GaBAsSb (Pmm2), under 3 GPa
functional: OFR2
electronic DOS in a window of about ±0.2 eV centered on the Fermi energy: 0.034 states/eV per atom

Ta2Au (Fmmm)
functional: r2SCAN
atomic volume: 17.6 Å³ per atom